{"compound": "AsSU", "space_group": "#129", "expt.": "ordered moment 1.14 μB (for U, neutron diffraction)", "method": "WC", "electronic density of states near the Fermi level (within about 0.2 eV) [states/eV per atom]": 1.633, "spin polarization near E_F [%]": 75.91, "maximum site-projected spin moment [μ_B]": 1.956}
{"compound": "AuBSe₂", "space_group": "#122", "method": "DFT-r2SCAN", "formation energy from the elements [eV/atom]": 0.04}
{"compound": "Ge₂Ta₂W", "space_group": "#127", "method": "optB88-vdW", "formation energy from the elements [eV/atom]": -0.01}
{"compound": "PdPtNi4B2", "space_group": "Amm2", "system": "+1.6% biaxial strain in the (001) plane", "method": "DFT-PBEsol", "volume [Å3/atom]": 10.4}